Formula; Space group; Theory; Mean distance from the Be site to its 6 nearest neighbours [Å]
BeSn2ZnTe4; C2/m; r2SCAN meta-GGA; 2.785